First-principles data

According to SOGGA11, Ba₂O₆RuSr (space group I4/m) (under biaxial strain of -1% in the (001) plane) (remark: not the ground state) has a density of states within about 0.2 eV of the Fermi level of 0.571 states/eV per atom, a spin polarisation near the Fermi level of 95.77 %, a largest spin moment on one atom of 1.250 μB, an energy relative to the unstrained cell of 1.822 meV/atom and a mean in-plane stress, positive in tension of -1.381 GPa.
According to HSE06, InSr₄Zn (space group P4/mmm) ([001] axis strained uniaxially by +2.4%) has a density of states within about 0.2 eV of the Fermi level of 0.728 states/eV per atom, an energy relative to the unstrained cell of 1.489 meV/atom and a uniaxial stress, positive in tension of 0.552 GPa.
At the GAM level, Sc3HgGa2 (space group P4/mmm) shows a density of states within about 0.2 eV of the Fermi level of 0.665 states/eV per atom.
According to HSE06, RuSiY (space group P4/nmm) (keeping the YNiSi lattice) has a density of states within about 0.2 eV of the Fermi level of 0.485 states/eV per atom.
According to r2SCAN, AsAuLa (space group P6₃/mmc) (keeping the LaPdAs lattice) has a density of states within about 0.2 eV of the Fermi level of 0.877 states/eV per atom.
According to HSE06, Au₄Bi₂GeS (space group I4/mmm) has a density of states within about 0.2 eV of the Fermi level of 0.325 states/eV per atom.
At the HSEsol+SOC level, Lu₃N₂ (space group P3̄m1) shows a density of states within about 0.2 eV of the Fermi level of 0.233 states/eV per atom.
According to r2SCAN, MgPdCuGa (space group F-43m) has a density of states within about 0.2 eV of the Fermi level of 0.285 states/eV per atom and a mean Fermi velocity of 11.41 10⁵ m/s.
According to r²SCAN+rVV10, Hg₂SSeSn₂Te₂ (space group Pm) has a density of states within about 0.2 eV of the Fermi level of 0.307 states/eV per atom.
According to BEEF-vdW, Cu3AsS4 (space group I-42m) (+2% uniaxial strain along [100]) has a density of states within about 0.2 eV of the Fermi level of 0.117 states/eV per atom.
At the optB88-vdW level, IrMg₄RhSn₂ (space group P6̄m2) shows a density of states within about 0.2 eV of the Fermi level of 0.392 states/eV per atom.
At the PBEsol+SOC level, Ru₂Si (space group P6̄2m) shows a density of states within about 0.2 eV of the Fermi level of 0.769 states/eV per atom.
At the PBEsol level, AlAu₂BaGa (space group I4̄m2) shows a density of states within about 0.2 eV of the Fermi level of 0.584 states/eV per atom, a shear modulus (Hill average) of 21.55 GPa, a Young's modulus (Hill average) of 58.67 GPa, an elastic constant C11 of 117.3 GPa, an elastic constant C12 of 38.87 GPa and an elastic constant C13 of 58.96 GPa.
According to PBEsol, Rh₃Ta (space group P6₃/mmc) has a density of states within about 0.2 eV of the Fermi level of 0.629 states/eV per atom.
At the r2SCAN level, AgCoSc₂ (space group P4/mmm) (under 6 GPa) shows a density of states within about 0.2 eV of the Fermi level of 0.553 states/eV per atom, a mean Fermi velocity of 4.985 10⁵ m/s, a spin polarisation near the Fermi level of 23.32 % and a largest spin moment on one atom of 1.257 μB.
According to r2SCAN, AlCo₃Ti₂ (space group R3̄m) (keeping the Sc₂Co₃Al lattice) has a density of states within about 0.2 eV of the Fermi level of 0.899 states/eV per atom.
According to LDA, IrRuSc₂ (space group Fm3̄m) has a density of states within about 0.2 eV of the Fermi level of 0.417 states/eV per atom and a mean Fermi velocity of 7.831 10⁵ m/s.
At the MS1 level, NbRh5 (space group Cmmm) (-1.2% biaxial strain in the (001) plane) shows a density of states within about 0.2 eV of the Fermi level of 0.673 states/eV per atom.
At the r2SCAN level, AgPdRhTa (space group Pmmm) shows a density of states within about 0.2 eV of the Fermi level of 1.000 states/eV per atom and a mean Fermi velocity of 2.945 10⁵ m/s.
According to PBEsol, Al₅Co₄Ru (space group P4/mmm) has a density of states within about 0.2 eV of the Fermi level of 0.382 states/eV per atom, a shear modulus (Hill average) of 125.6 GPa, a Young's modulus (Hill average) of 311.0 GPa, an elastic constant C11 of 327.4 GPa, an elastic constant C12 of 132.8 GPa and an elastic constant C13 of 128.3 GPa.
According to HSEsol+SOC, InSbSn (space group P6₃mc) (remark: doubtful) has a density of states within about 0.2 eV of the Fermi level of 0.340 states/eV per atom.
According to LDA, HfSe₆Sn₂ (space group C2/m) has a density of states within about 0.2 eV of the Fermi level of 0.135 states/eV per atom.
At the HSE06 level, C₂TiW (space group R3m) shows a density of states within about 0.2 eV of the Fermi level of 0.036 states/eV per atom.
According to r2SCAN, MoNiRu₂ (space group P6̄m2) (under 4.5 GPa) has a density of states within about 0.2 eV of the Fermi level of 1.238 states/eV per atom, a mean Fermi velocity of 3.275 10⁵ m/s, a Drude plasma energy (mean over directions) of 6.134 eV, a Drude plasma energy (in the basal plane) of 6.432 eV, a Drude plasma energy (along c) of 5.489 eV and a resistivity times mean free path, ρλ (mean over directions) of 5.718 10⁻¹⁶ Ω m².
According to rev-vdW-DF2, dinickel boride (Ni₂B) (space group I4/mcm) (under biaxial strain of +1% in the (001) plane) has a density of states within about 0.2 eV of the Fermi level of 0.638 states/eV per atom.
According to TM, iridium (Ir) (space group R3̄m) has a density of states within about 0.2 eV of the Fermi level of 1.055 states/eV per atom, a mean Fermi velocity of 5.369 10⁵ m/s and an energy relative to the fcc structure of 58.56 meV/atom.
According to LDA, CuLaSb (space group P6₃/mmc) has a density of states within about 0.2 eV of the Fermi level of 0.842 states/eV per atom.
At the PBEsol+D3(BJ) level, AgAu₅Ga (space group P4/mmm) (remark: doubtful) shows a density of states within about 0.2 eV of the Fermi level of 0.348 states/eV per atom.
At the LDA level, Ag₂Au₂BaCa (space group P3̄m1) shows a density of states within about 0.2 eV of the Fermi level of 0.303 states/eV per atom.
According to r2SCAN, AgGa₂Pd₂Y (space group P3̄m1) has a density of states within about 0.2 eV of the Fermi level of 0.410 states/eV per atom, a Drude plasma energy (mean over directions) of 6.089 eV, a Drude plasma energy (in the basal plane) of 6.431 eV, a Drude plasma energy (along c) of 5.338 eV, a resistivity times mean free path, ρλ (mean over directions) of 10.77 10⁻¹⁶ Ω m² and a resistivity times mean free path, ρλ (in the basal plane) of 9.777 10⁻¹⁶ Ω m².
At the r2SCAN level, MoSi2C3 (space group I-4m2) shows a density of states within about 0.2 eV of the Fermi level of 0.506 states/eV per atom, a shear modulus (Hill average) of 94.28 GPa, a Young's modulus (Hill average) of 247.6 GPa, an elastic constant C11 of 370.5 GPa, an elastic constant C12 of 105.4 GPa and an elastic constant C13 of 165.1 GPa.
According to r2SCAN, HfSi₆TiW (space group P2) has a density of states within about 0.2 eV of the Fermi level of 0.237 states/eV per atom.